Q: What does rev-vdW-DF2//r2SCAN+rVV10 give for the reaction Bi (adatom) + P (top layer) → Bi (top layer) + P (adatom) (an adatom's exchange into the top layer) on clean (110) surface of InP (1.47 nm² surface cell) (remark: not checked against measurements; a lower path may exist)?
A: The activation barrier is 1.26 eV and the reverse barrier is 0.68 eV.

Q: What does r2SCAN+rVV10 give for the etch step (*Ge)Ge(OH)3 + H2O(g) + H2O(g) → *GeH + Ge(OH)4(g) + H2O(g) (H2O breaking the last Ge-Ge back bond, with a second H2O as the proton's relay; once the site has reacted with 2 H2O) on Si0.5Ge0.5(100)-(2×1), with one H on each dimer atom (1.22 nm² surface cell) (remark: this method missed its lab check on barriers; a higher saddle may lie on the way; a lower path may exist; one random arrangement of the alloy)?
A: The activation barrier (from the adsorbed state) is 1.70 eV, the transition-state energy (relative to the separated reactants) is 0.69 eV and the reverse barrier (from the adsorbed products) is 1.38 eV.

Q: What does r2SCAN+rVV10 give for the etch step HF(g) → F (on 3 Mo) + H (on 3 Mo) (HF breaking its H-F bond) on Mo(110) at zero adsorbate coverage (1.12 nm² surface cell) (remark: not checked against measurements)?
A: The activation barrier (from the adsorbed state) is 0.12 eV, the transition-state energy (relative to the separated reactants) is -0.29 eV and the reverse barrier is 1.98 eV.

Task: estimate the RPBE//r2SCAN+rVV10 result for the reaction Et2S → C4H9S* + H* (by C-H scission, with the H going to the surface's N; Et2S = diethyl sulfide) on bare TiN(100) surface (1.16 nm² supercell) (remark: r2SCAN+rVV10 missed its lab check on barriers).
Answer: activation barrier (from the adsorbed state) 1.54 eV and transition-state energy (relative to the separated reactants) 1.59 eV

Task: estimate the r2SCAN+rVV10 result for the etch step (*O)SiF3 + HF(g) + HF(g) → *OH + HF(g) + SiF4(g) (HF breaking the last Si-O back bond, with a second HF as the proton's relay; once the site has reacted with 2 HF) on amorphous SiO2 with 4.1 OH per nm² (at a site where one Si atom starts bonded to F at 1.57, F at 1.57, F at 1.57, O at 1.59 Å, 1.45 nm² cell) (remark: this method missed its lab check on barriers; a higher saddle may lie on the way; a lower path may exist; one patch of a glass that a learned potential made; one site of one small amorphous model; the surface is metastable, as it has a lower form).
Answer: activation barrier (from the adsorbed state) 1.27 eV, transition-state energy (relative to the separated reactants) -0.13 eV, reverse barrier (from the adsorbed products) 0.68 eV and overall barrier (largest rise from any state to a later one, desorption included) 1.32 eV

Q: What does HSE06-D3(BJ)//r2SCAN+rVV10 give for the reaction Si2H6 → SiH3* + SiH3* on clean silicon (100) surface with p(2×2) ordering of buckled dimers (1.18 nm² supercell) (remark: r2SCAN+rVV10 missed its lab check on barriers; a lower path may exist; an approximate top, which may be no true saddle)?
A: The activation barrier (from the adsorbed state) is 0.80 eV and the transition-state energy (relative to the separated reactants) is -0.04 eV.

Q: What does r2SCAN+rVV10 give for the reaction N-H* + Mo(NMe2)4 → N-Mo(NMe2)3* + HNMe2 (Mo(NMe2)4 = tetrakis(dimethylamido)molybdenum) on AlN(0001) slab in which three of every four top aluminum atoms carry NH2 and the fourth carries NH3 (1.00 nm² supercell) (remark: this method missed its lab check on barriers; a lower path may exist; crowded by its periodic images; its electronic state is in doubt; the polar slab has an unscreened field)?
A: The activation barrier (from the adsorbed state) is 1.49 eV and the transition-state energy (relative to the separated reactants) is 0.82 eV.

Task: estimate the rev-vdW-DF2//r2SCAN+rVV10 result for the reaction O-H* + butanal → O-(butanal·H)* on amorphous Al2O3 surface bearing 7.2 OH groups per nm² (1.11 nm² supercell) (remark: r2SCAN+rVV10 missed its lab check on barriers; includes a surface proton's move; one patch of a glass that a learned potential made; other bonds change too; the slab has a lower form).
Answer: activation barrier (from the adsorbed state) 0.97 eV

Q: What does ωB97M-V//r2SCAN+rVV10 give for the ligand transfer F* + Sn(acac)2 → acac* + SnF(acac), which hands acac to a top Si atom (originally bonded to 3 N and 1 F) on β-Si3N4(0001) at a coverage of 6.0 F nm⁻² plus 6.0 NH nm⁻² (1.50 nm² surface cell) (remark: r2SCAN+rVV10 missed its lab check on barriers; a lower path may exist)?
A: The activation barrier (from the adsorbed state) is 1.91 eV, the transition-state energy (relative to the separated reactants) is 1.12 eV, the reverse barrier (from the adsorbed products) is 1.59 eV and the overall barrier (largest rise from any state to a later one, desorption included) is 1.91 eV.

Q: What does r2SCAN+rVV10 give for the reaction Mo(NtBu)2(NMe2)2 → Mo(NtBu)2(NMe2)* + NMe2* (Mo(NtBu)2(NMe2)2 = bis(tert-butylimido)bis(dimethylamido)molybdenum) on bare (110) face of tungsten (1.48 nm² supercell) (remark: this method missed its lab check on barriers; a higher saddle may lie on the way; the saddle may be that of another motion)?
A: The activation barrier (from the adsorbed state) is 0.12 eV and the transition-state energy (relative to the separated reactants) is -5.44 eV.

Task: estimate the ωB97M-V//r2SCAN+rVV10 result for the reaction Ru(CO)3(tmm·H)* + H2 → RuH(CO)3* + tmm·H2 on non-crystalline TiO2 with 4.1 OH groups per square nanometre and Ru(CO)3(tmm·H) grafted onto O by reaction of Ru(tmm)(CO)3 with a surface O-H group (1.46 nm² supercell) (remark: not checked against measurements; one patch of a glass that a learned potential made).
Answer: activation barrier (from the adsorbed state) 1.60 eV, transition-state energy (relative to the separated reactants) 1.49 eV, reaction energy (from the separated reactants to the adsorbed products) -0.90 eV, reaction energy (from the separated reactants to the separated products) 0.84 eV, reaction energy (from the separated reactants to the separated products, with the surface annealed) 0.22 eV and desorption energy of the gaseous product 1.74 eV

Task: estimate the RPBE//r2SCAN+rVV10 result for the reaction SiH4(g) → SiH3* + H* (dissociative adsorption) at two neighbouring atoms of a step's edge (bare C and bare C) on otherwise H-covered 4H-SiC(0001) with bilayer steps (2.62 nm² cell) (remark: r2SCAN+rVV10 missed its lab check on barriers; a spin crossing wasn't calculated; its electronic state is in doubt).
Answer: activation barrier (from the adsorbed state) 0.35 eV, transition-state energy (relative to the separated reactants) 0.47 eV, reverse barrier 3.55 eV and overall barrier (largest rise from any state to a later one) 0.47 eV

Task: estimate the rev-vdW-DF2//r2SCAN+rVV10 result for the reaction HCl(g) → Cl* + H* (dissociative adsorption) at the two atoms of one dimer (bare As and bare As) on adsorbate-free GaAs(001)-β2(2×4) (top dimer, 2.55 nm² surface cell) (remark: r2SCAN+rVV10 missed its lab check on barriers; the saddle may be that of another motion).
Answer: activation barrier (from an intermediate) 1.71 eV, transition-state energy (relative to the separated reactants) 0.53 eV and reverse barrier (from an intermediate) 1.12 eV

Task: estimate the RPBE//r2SCAN+rVV10 result for the etch step *CuBr + *Br → CuBr2(g) (the Cu is an adatom, and takes Br from the terrace) on (100) surface of copper carrying 1.0 Br per nm² on the terrace (1.01 nm² surface cell) (remark: not checked against measurements; a higher saddle may lie on the way).
Answer: activation barrier 0.14 eV and reverse barrier (from the adsorbed products) 0.05 eV

Q: What does ωB97M-V//r2SCAN+rVV10 give for the reaction O-H* + Ru(dmbd)(CO)3 → O-Ru(CO)3(dmbd·H)* (Ru(dmbd)(CO)3 = tricarbonyl(2,3-dimethylbutadiene)ruthenium) on amorphous HfO2 surface bearing 6.7 OH groups per nm² (1.19 nm² supercell) (remark: r2SCAN+rVV10 missed its lab check on barriers; a lower path may exist; one patch of a glass that a learned potential made)?
A: The activation barrier (from the adsorbed state) is 1.99 eV and the transition-state energy (relative to the separated reactants) is 0.81 eV.

Task: estimate the r2SCAN+rVV10 result for the reaction SiMe2(NMe2)2 → C6H17N2Si* + H* (by C-H scission; SiMe2(NMe2)2 = bis(dimethylamino)dimethylsilane) on bare C54-TiSi2(001) slab (1.57 nm² supercell) (remark: this method missed its lab check on barriers; the slab has a lower form).
Answer: activation barrier (from the adsorbed state) 0.91 eV and transition-state energy (relative to the separated reactants) -0.37 eV

Q: What does RPBE//r2SCAN+rVV10 give for the reaction Ge2H6(g) → GeH3* + GeH3* (dissociative adsorption) at the two atoms of one dimer (bare Ge and bare Ge) on H/Ge(001)-(2×1), H-covered everywhere but the reaction site (2.56 nm² surface cell) (remark: r2SCAN+rVV10 missed its lab check on barriers)?
A: The activation barrier (from the adsorbed state) is 0.74 eV, the transition-state energy (relative to the separated reactants) is 0.98 eV and the overall barrier (largest rise from any state to a later one) is 0.98 eV.

Task: estimate the r2SCAN+rVV10 result for the etch step *ZrF5 + *O + HF(g) + H2O(g) → *ZrF5-F + *O-H + H2O(g) (HF splitting its H-F bond over ZrF5 and O, with H2O as the proton's relay) on F-covered monoclinic ZrO2(-111), 18.0 F atoms/nm² (1.33 nm² surface cell) (remark: not checked against measurements; a barrierless path may exist; a higher saddle may lie on the way; other bonds change too; the saddle covers only a later part of the step; the saddle may be that of another motion; the surface is metastable, as it has a lower form).
Answer: activation barrier (from the start of the path) 1.07 eV, transition-state energy (relative to the separated reactants) -0.87 eV and overall barrier (largest rise from any state to a later one, desorption included) 1.93 eV

Q: What does PBE0-D3(BJ) on r2SCAN+rVV10 geometries give for the reaction P-O + HF → P-F + H-O of one molecule with one P-O bond in amorphous Si28B6P4O75 (BPSG, 3 B : 2 P : 14 Si) (at the bond with the lowest TS energy found) (remark: barely checked against measurements; the glass is a bond-switching model; probably about 0.2 eV too low, to judge by coupled cluster on molecules; the molecule may have easier ways to react; a higher saddle may lie on the way; the H passes by way of another atom)?
A: The activation barrier (from the molecule's lowest state beside the bond) is 1.10 eV.

Q: What does optB88-vdW//r2SCAN+rVV10 give for the reaction O-H* + MoO2Br2 → O-MoO2Br* + HBr on amorphous Ta2O5 with 4.7 OH per nm² (1.27 nm² cell) (remark: r2SCAN+rVV10 missed its lab check on barriers; a lower path may exist; includes a surface proton's move; one patch of a glass that a learned potential made; the slab has a lower form)?
A: The activation barrier (from the adsorbed state) is 0.51 eV.

Task: estimate the rev-vdW-DF2 on r2SCAN+rVV10 geometries result for the reaction Si-O + NH3 → Si-NH2 + H-O of one molecule with one Si-O bond in a-Al2SiO5 (one typical scissile bond of 1.61 Å, first coordination shell of the attacked Si: 4 O, of the leaving O: 1 Si and 1 Al subtending 150°) (remark: barely checked against measurements; a learned potential made the glass; other bonds change too; probably about 0.2 eV too low, to judge by coupled cluster on molecules; the search is unsure in glasses with a metal; the highest of 2 saddles; includes the molecule's move from another atom, where it may react more easily; the attacked bond doesn't fully break; a higher saddle may lie on the way).
Answer: activation barrier (from the molecule's lowest state beside the bond) 0.99 eV

Task: estimate the HSE06-D3(BJ)//r2SCAN+rVV10 result for the ligand transfer F* + Si(CH3)4 → CH3* + SiF(CH3)3, which hands CH3 to a top Hf atom (originally bonded to 6 F) on amorphous HfF4 (1.39 nm² surface cell) (remark: r2SCAN+rVV10 missed its lab check on barriers; one site of one small amorphous model; the barrier may be largely the molecule's release from another site).
Answer: activation barrier (from the adsorbed state) 1.39 eV, transition-state energy (relative to the separated reactants) 0.85 eV, reverse barrier (from the adsorbed products) 1.15 eV and overall barrier (largest rise from any state to a later one, desorption included) 1.39 eV